DFT results

DFT (PBEsol) gives Sc5TeSe5 (space group P-1) a density of electronic states g(E) within roughly 0.4 eV on either side of the Fermi level of 0.468 states/eV per atom. SevenNet-0 (machine-learned potential) predicts that Ta2Co2Al (space group P4/mbm) has a lowest ω_opt(Γ) (< 0 if imaginary) of 53.39 cm⁻¹. DFT (r2SCAN) gives PdGa(001) (space group P2_13) (film thickness 9.8 Å) an average nearest-neighbor distance ⟨d_NN⟩ of 2.543 Å, a separation of the film's two opposite outermost atomic planes of 7.988 Å and a separation of the closest pair of atoms of 2.509 Å. DFT (r2SCAN) gives TiAl2 (space group P2/m) a unit cell dimension a of 3.909 Å, a unit-cell parameter b of 3.992 Å, a unit-cell parameter c of 6.344 Å, a density of 3.590 g/cc, an average nearest-neighbor distance ⟨d_NN⟩ of 2.720 Å and an average distance from Ti to its 12 nearest neighbors of 2.821 Å. As measured, TiAl2 (I41/amd) has a density of 3.512 g/cm³ (X-ray density). DFT (r2SCAN) gives Ru2ZnAl3 (space group P4/mmm) a calculated E_g of 0.0 eV. DFT (LDA) predicts that a neutral Ge vacancy (6-fold site) in Ga6Ge5 (space group R-3c) (Ga-rich limit, 44-atom supercell) (remark: doubtful: it includes the strain energy of another functional's geometry) has a formation enthalpy of 1.5 eV. DFT (LDA) predicts that a neutral S-on-Sn antisite defect in Nb3SnS6 (space group P6_322) (40-atom simulation cell) has a density of electronic states g(E) within roughly 0.4 eV on either side of the Fermi level of 0.446 states/eV per atom. optPBE-vdW gives substitutional Mn on the vanadium site in MgVGaO4 (space group Imma) (site fraction 1/4) a density of electronic states g(E) within roughly 0.4 eV on either side of the Fermi level of 0.332 states/eV per atom, a spin polarisation of the electronic states near the Fermi level of 95.24 %, a net spin magnetic moment per cell of 9.997 Bohr magnetons and a maximum site-projected spin moment of 3.828 Bohr magnetons. hybrid DFT (HSE06) gives the (110) surface of Ru3ZnSi2 (space group P4/mmm) (8.2 Å film) a calculated E_g of 0.0 eV. HISS gives HfTaCN(11-20) (space group R-3m) (film thickness 7.9 Å) (remark: doubtful: it includes the strain energy of another functional's geometry) a surface energy per unit area of 3.4 J m⁻². DFT (PBEsol) predicts that the (101) surface of Pt5Al (space group P4/mmm) (10.8 Å film) has a surface energy per unit area of 1.9 J m⁻². DFT (LDA) predicts that a sheet of TaMoS4 (space group Pmma) (1 layer) has a density of electronic states g(E) within roughly 0.2 eV on either side of the Fermi level of 0.464 states/eV per atom. DFT (PBEsol) gives a neutral S vacancy (next to 2 As) in a sheet of AsS2 (30-atom simulation cell) a vertical distance between the top and bottom atoms of 3.089 Å, an average outward relaxation of the first-neighbor shell around the defect of -0.215 Å and a displacement d_max of the most displaced host atom of 0.727 Å. hybrid DFT (HSE06) gives InGaAl4P6 (space group P3m1) a calculated largest energy gap near the Fermi level of 1.813 eV and a calculated HOMO-LUMO energy gap ΔE_HL of 1.813 eV. DFT (PBEsol) gives substitutional Pt on the Ta site in cubic Laves phase TaCo2 (site fraction 1/8) a density of electronic states g(E) within roughly 0.4 eV on either side of the Fermi level of 1.387 states/eV per atom, a spin polarisation of the electronic states near the Fermi level of -13.27 %, a net spin magnetic moment per cell of 5.663 Bohr magnetons and a maximum site-projected spin moment of 0.387 Bohr magnetons. r²SCAN+D3(BJ) predicts that a two-dimensional structure of TaW2S3Se3 (space group Cm) (2 ML) has a density of electronic states g(E) within roughly 0.2 eV on either side of the Fermi level of 0.318 states/eV per atom.